amorphous HfO₂ surface with an OH density of 6.7 nm⁻², reaction O-H* + InMe3 → O-InMe2* + CH4 (InMe3 = trimethylindium) at a full inhibitor layer of butanethiol (bound by BuSH + OH* → C4H9S* + H2O; 3.3 per nm²), less one molecule per cell,, 10 Pa gas pressure, 1.19 nm² cell | transition-state theory on HSE06-D3(BJ)//r2SCAN+rVV10 (remark: not checked against measurements; one patch of a glass that a learned potential made; with estimated vibrations) | Arrhenius activation energy of the reaction from the adsorbed state (250 °C) 0.82 eV | log10 of the rate constant of the reaction from the adsorbed state in s⁻¹ (250 °C) 5.2 | log10 of the reverse rate constant in s⁻¹ (250 °C) -3.5 | Arrhenius activation energy of desorption of the gaseous product (250 °C) 0.07 eV | log10 of the rate constant of desorption of the gaseous product in s⁻¹ (250 °C) 12.2 | log10 of the reaction probability per collision (250 °C) -3.0
clean TiN(100), reaction SiH3(NSi2H6) → SiH3* + NSi2H6* at a full inhibitor layer of butanethiol (bound by BuSH → C4H9S* + ½ H2; 5.6 per nm²), 10 Pa gas pressure, 1.78 nm² cell | transition-state theory on optB88-vdW//r2SCAN+rVV10 (remark: not checked against measurements; from a constrained structure, not a true saddle; the inhibitors move aside, over an unknown barrier; the reference layer relaxed to a lower form; with estimated vibrations) | log10 of the rate constant of the reaction from the adsorbed state in s⁻¹ (250 °C) -39.9